First-principles data

When the third transition state for Ga–Sb bond cleavage in Ga(OH)<sub>2</sub>(H<sub>2</sub>O)-SbH<sub>2</sub> (GaSb cluster model) by H<sub>3</sub>PO<sub>4</sub> in water (3 further explicit waters, etchant at 1 mol/L, a path on which the metal first binds the new group; at this point: Ga-Sb breaks) is calculated with ωB97M-V/SMD//B3LYP-D4 (remark: the vibrations don't confirm a saddle), the bond order (Wiberg) of the Ga–Sb linkage to the departing fragment is 0.26.